Computed values

formula  system  method  remark  result
atomic Cl on the F-terminated Si(111) surface, with every outermost Si atom capped by one F  θ = 0.87 nm⁻²  HSE06-D3//r2SCAN+rVV10  not checked against measurements; an idealized termination; a bond of the surface opens  adsorption energy (negative if bound) -1.57 eV; adsorption energy (against half a free Cl2 molecule) -0.26 eV
3-hexyne adsorbed on amorphous Al2O3 with 7.2 OH per nm²  coverage 0.45 per nm², intact  ωB97M-V//r2SCAN+rVV10  not checked against measurements; one small patch, and a learned potential made the glass; the surface is metastable, as it has a lower form; a bond of the surface opens  adsorption energy (negative if bound) -0.91 eV
NH2 adsorbed on amorphous HfO2 with 6.7 OH per nm²  coverage 0.84 per nm², intact  rev-vdW-DF2//r2SCAN+rVV10  not checked against measurements; one small patch, and a learned potential made the glass; at best metastable, as a reacted form is lower in r2SCAN+rVV10  adsorption energy (negative if bound) -0.96 eV
Zr(OiPr)4 adsorbed on α-cristobalite SiO2(101) with 4.9 single silanols per nm²  non-dissociative adsorption, θ = 0.61 nm⁻²  r2SCAN+rVV10  this method missed its lab check; counts from the monomer, though the vapour can be largely dimers; at best metastable, as a reacted form is lower in r2SCAN+rVV10  adsorption energy (negative if bound) -1.68 eV
Mo(CO)6(ads) on Si-terminated MoSi2(112), tetragonal phase  -  RPBE//rev-vdW-DF2  the same calculation in rev-vdW-DF2 missed its lab check; some starts fell apart, so it may be short-lived  adsorption energy (negative if bound) 1.01 eV; formation energy (against Mo(s), CH4(g), H2O(g) and H2(g)) 12.77 eV
EtOH adsorbed on bare Ge(100), with buckled dimers (p(2×2))  non-dissociative adsorption, θ = 0.78 nm⁻²  RPA+rSE@PBEsol//r2SCAN+rVV10  this method missed its lab check  adsorption energy (negative if bound) -0.93 eV
MoH2Cp2 adsorbed on Mo(110)  -  optB88-vdW//rev-vdW-DF2  the same calculation in rev-vdW-DF2 missed its lab check; some starts fell apart, so it may be short-lived  adsorption energy (negative if bound) -2.84 eV; formation energy (against Mo(s), CH4(g) and H2(g)) 8.94 eV
HNMe2 adsorbed on bare Co(0001)  coverage 1.19 per nm², intact  vdW-DF2  the same calculation in r2SCAN+rVV10 missed its lab check  adsorption energy (negative if bound) -0.78 eV
EtOH adsorbed on bare bixbyite Y2O3(111)  non-dissociative adsorption, θ = 0.52 nm⁻²  ωB97M-V//r2SCAN+rVV10  at best metastable, as a reacted form is lower in r2SCAN+rVV10  adsorption energy (negative if bound) -1.31 eV
AlMe2Cl adsorbed on hydroxylated monoclinic ZrO2(-111), with 4.5 bridging OH per nm²  non-dissociative adsorption, θ = 0.75 nm⁻²  HSE06-D3//r2SCAN+rVV10  not checked against measurements; partly dissociated, with a bond stretched by over 18%; counts from the monomer, though the vapour can be largely dimers; a bond of the surface opens  adsorption energy (negative if bound) -3.07 eV
Cl2 on unpassivated GaN(10-10)  non-dissociative adsorption, θ = 1.01 nm⁻²  RPBE-D3//r2SCAN+rVV10  not checked against measurements; at best metastable, as a reacted form is lower in r2SCAN+rVV10  adsorption energy (negative if bound) -0.79 eV
AlCl3 on OH-terminated hexagonal La2O3(0001) with 10.0 OH per square nanometre  non-dissociative adsorption, θ = 0.83 nm⁻²  r2SCAN+rVV10  not checked against measurements; partly dissociated, with a bond stretched by over 18%; one of several forms of this termination; counts from the monomer, though the vapour can be largely dimers; the surface is metastable, as it has a lower form; a bond of the surface opens  adsorption energy (negative if bound) -4.06 eV
CF2 adsorbate on the (110) face of fluorinated rutile SnO2, 4.7 terminal F/nm² and 4.7 bridging F/nm²  non-dissociative adsorption, θ = 0.78 nm⁻²  HSE06-D3//r2SCAN+rVV10  not checked against measurements; depends on the slab's thickness; at best metastable, as a reacted form is lower in r2SCAN+rVV10; a bond of the surface opens  adsorption energy (negative if bound) -0.75 eV
adsorption structure of MoF6 on bare, non-hydroxylated β-Ga2O3(010)  non-dissociative adsorption, θ = 0.73 nm⁻²  HSE06-D3//r2SCAN+rVV10  not checked against measurements; partly dissociated, with a bond stretched by over 18%; the surface is metastable, as it has a lower form; at best metastable, as a reacted form is lower in r2SCAN+rVV10; a bond of the surface opens  adsorption energy (negative if bound) -2.97 eV
PF3 adsorbed on bare Cu(111)  coverage 1.14 per nm², intact  rev-vdW-DF2  the same calculation in r2SCAN+rVV10 missed its lab check  adsorption energy (negative if bound) -0.69 eV
InMe3 adsorbed on diamond(100)-(2×1), with one H on each dimer atom  non-dissociative adsorption, θ = 0.99 nm⁻²  HSE06-D3//r2SCAN+rVV10  not checked against measurements  adsorption energy (negative if bound) -0.55 eV
RhAl(110) slab with Al/Rh termination carrying adsorbed Al(CH3CH(CH2)CH3)F2  -  rev-vdW-DF2  this method missed its lab check  adsorption energy (negative if bound) -2.01 eV; formation energy (against Al(s), CH4(g), HF(g) and H2(g)) -2.13 eV
ZnEt2 adsorbed on W(110), with half a layer of O in threefold hollows (2×1)  non-dissociative adsorption, θ = 0.88 nm⁻²  rev-vdW-DF2  not checked against measurements; at best metastable, as a reacted form is lower in r2SCAN+rVV10  adsorption energy (negative if bound) -1.00 eV
RuO4 adsorbed on TiN(111) whose next N layer is made up entirely of O, with one H per three O, attached to O  non-dissociative adsorption, θ = 1.08 nm⁻²  rev-vdW-DF2  not checked against measurements; partly dissociated, with a bond stretched by over 18%; an idealized termination; a bond of the surface opens  adsorption energy (negative if bound) -3.03 eV
HF on wurtzite ZnO(0001) fluorinated with 5.6 nm⁻² bridging F  non-dissociative adsorption, θ = 0.92 nm⁻²  r2SCAN+rVV10  not checked against measurements; the slab has an unscreened polarization field; a bond of the surface opens  adsorption energy (negative if bound) -1.01 eV
Al(CH2CHCH2)(N(CH3)2)2 on the Al/Co-terminated CoAl(110) surface  -  optB88-vdW//rev-vdW-DF2  the same calculation in rev-vdW-DF2 missed its lab check; the program warned about an electronic state  adsorption energy (negative if bound) -3.34 eV; formation energy (against Al(s), CH4(g), NH3(g) and H2(g)) 3.00 eV
Mo(NtBu)2(NMe2)2 adsorbed on Ru(0001), with a full layer of H in fcc hollows  coverage 0.63 per nm², intact  rev-vdW-DF2  not checked against measurements; at best metastable, as a reacted form is lower in r2SCAN+rVV10  adsorption energy (negative if bound) -0.88 eV
adsorbed AsH3 on amorphous InGaZnO4 at an OH coverage of 6.9 groups per nm²  non-dissociative adsorption, θ = 0.86 nm⁻²  r2SCAN+rVV10  not checked against measurements; one small patch, and a learned potential made the glass; the surface is metastable, as it has a lower form  adsorption energy (negative if bound) -0.45 eV
adsorbed Si2Cl6 on Si-terminated Mo5Si3(110)  -  RPBE//rev-vdW-DF2  the same calculation in rev-vdW-DF2 missed its lab check  adsorption energy (negative if bound) 0.29 eV; formation energy (against HCl(g), SiH4(g) and H2(g)) -3.73 eV
PCl3 on β-Si3N4(0001) with surface coverages of 6.0 NH2/nm² and 6.0 NH/nm²  non-dissociative adsorption, θ = 0.67 nm⁻²  RPBE-D3//r2SCAN+rVV10  not checked against measurements  adsorption energy (negative if bound) -0.78 eV